Calculated properties

the aqueous oxidation of the Si-C bond of SiF3-CH3 (a cluster model of a low-k organosilicate) by HO2⁻ (stepwise oxidation mechanism, 3 additional explicit waters, etchant concentration 1 mol/L) was studied in DLPNO-CCSD(T)/CBS//B3LYP-D4 plus ωB97M-V/SMD solvation (remark: this method missed its lab check; no saddle was found, so a constrained structure stands in for it; in ωB97M-V/SMD it lies below a neighboring minimum, so is no barrier from that side; a structure keeps a stray imaginary mode), where its Gibbs free energy of the first transition state (Si-O bond formation) relative to the separated reactants at 25 °C equals 20.7 kJ/mol. Within r2SCAN-D4/SMD//B3LYP-D4, the aqueous cleavage of the Ge-Ge bond of GeH2(GeH3)-GeH3 (a cluster model of germanium) by water (3 further explicit waters, in pure water, direct path with no adduct) (remark: this method missed its lab check; no saddle was found, so a constrained structure stands in for it) is found to have a relative Gibbs free energy of TS1 (Ge-O bond making, Ge-Ge bond breaking, 25 °C, separated reactants = 0) of 170.7 kJ/mol. Within r2SCAN-D4/SMD//B3LYP-D4, the reaction in which OH⁻, accompanied by N(CH₃)₄⁺, splits the Si–N bond of the silicon nitride model fragment SiF₃-N(SiH₃)₂ in an aqueous medium (extra explicit H2O: 3, etchant: 1 mol/L, preassociated, mechanism: associative) (remark: this method missed its lab check; no saddle was found, so a constrained structure stands in for it) is found to have a ΔG_TS1 referenced to the separate reactants (Si–O bond making and H transfer, T = 25 °C) of 28.2 kJ/mol. aqueous Ge-Si scission with OH⁻ as the etching species (GeH(GeH₃)(SiH₃)-SiH₃ cluster for SiGe) (direct mechanism with no adduct intermediate, 3 additional explicit waters, etchant concentration 1 mol/L) was studied in PBE0-D3(BJ)/SMD//B3LYP-D4 (remark: this method missed its lab check; no saddle was found, so a constrained structure stands in for it), where its G_rel(TS1) for Ge-O formation, Ge-Si scission and H transfer (T = 25 °C, separated reactants = 0) equals 132.1 kJ/mol. Within ωB97M-V/C-PCM//B3LYP-D4, the aqueous cleavage of the Si-O bond of Si(OH)3-OSiH3 (a cluster model of SiO2) by H2O2 (keeping its O-O bond) (3 further explicit waters, etchant at 1 mol/L, associative path) (remark: this method missed its lab check; in ωB97M-V/SMD it lies below a neighboring minimum, so is no barrier from that side) is found to have a ΔG_TS1 referenced to the separate reactants (Si–O bond making and H transfer, T = 25 °C) of 70.2 kJ/mol. Within ωB97M-V/SMD//B3LYP-D4, the aqueous cleavage of the Si-Cl bond of Si(SiH3)3-Cl (a cluster model of silicon after a halogen's etch) by HO2⁻ (keeping its O-O bond) (associative pathway, 3 additional explicit waters, etchant concentration 1 mol/L) (remark: this method missed its lab check; no saddle was found, so a constrained structure stands in for it; in ωB97M-V/SMD it lies below a neighboring minimum, so is no barrier from that side) is found to have a Gibbs free energy of the first transition state (Si-O bond formation) relative to the separated reactants at 25 °C of 23.1 kJ/mol. Within PBE0-D3(BJ)/SMD//B3LYP-D4, Si–O bond cleavage in SiH(OSiH₃)₂–OSiH₃ (hydrogen silsesquioxane cluster model) by F⁻ in aqueous solution (associative pathway, 3 additional explicit waters, etchant concentration 1 mol/L) (remark: this method missed its lab check; in ωB97M-V/SMD it lies below a neighboring minimum, so is no barrier from that side) is found to have a Gibbs free energy of the first transition state (Si-F bond formation) relative to the separated reactants at 25 °C of 46.8 kJ/mol. Within LC-ωPBE-D3(BJ)/SMD//B3LYP-D4, the breaking of the silicon–oxygen bond of SiF₃-OSiH₃, a cluster mimicking SiO₂, by the F⁻ anion with the NH₄⁺ cation in water (extra explicit H2O: 3, etchant: 1 mol/L, preassociated, mechanism: associative) (remark: this method missed its lab check; no saddle was found, so a constrained structure stands in for it; in ωB97M-V/SMD it lies below a neighboring minimum, so is no barrier from that side) is found to have a Gibbs free energy of the first transition state (Si-F bond formation) relative to the separated reactants at 25 °C of 25.8 kJ/mol. aqueous-phase scission of the silicon–oxygen bond in SiF₃-OSiH₃ (a molecular model for SiO₂) by the F⁻ ion (associative pathway, 3 additional explicit waters, etchant concentration 1 mol/L) was studied in DLPNO-CCSD(T)/CBS//B3LYP-D4 plus ωB97M-V/SMD solvation (remark: this method missed its lab check; no saddle was found, so a constrained structure stands in for it; in ωB97M-V/SMD it lies below a neighboring minimum, so is no barrier from that side), where its Gibbs free energy of the first transition state (Si-F bond formation) relative to the separated reactants at 25 °C equals 30.1 kJ/mol. Within DLPNO-CCSD(T)/CBS//B3LYP-D4 plus ωB97M-V/SMD solvation, the aqueous oxidation of the Si-P bond of SiH2(OH)-PH2 (a cluster model of phosphorus-doped silicon) by H2O2 (3 further explicit waters, etchant at 1 mol/L, multistep oxidation) (remark: this method missed its lab check; in ωB97M-V/SMD it lies below a neighboring minimum, so is no barrier from that side) is found to have a ΔG_TS1 referenced to the separate reactants (Si–O bond making and H transfer, T = 25 °C) of 82.7 kJ/mol.